First-principles data

compound; space group; functional; energy of formation [eV per atom]; lab value
Ca3InN (calcium indium nitride); #221; r2SCAN; -0.78; -
RaCr2O6 (radium chromium oxide); #63; r2SCAN+U; -2.26; -
Fe10GaB3 (iron gallium boride); #225; r2SCAN; -0.09; -
B-phase VO2; -; r2SCAN; -2.65; V2O4 (P21/c): formation enthalpy -344 kcal/mol (298 K)
intermetallic SrAuGa; #44; r2SCAN; -0.73; -
HgZnTeS; #160; r2SCAN+rVV10; -0.41; -
DyCuOSe; #129; r2SCAN+rVV10; -2.25; -
intermetallic BaCu2Al3; #63; r2SCAN; -0.34; -
intermetallic Sc2TiPt3; #71; r2SCAN; -1.23; -
ZrSnO4; P2/c; PBE0; -2.62; -
Fe6AlB2 (iron aluminum boride); #71; r2SCAN; -0.15; -
Y2SnTe; R-3m; r2SCAN; -1.27; -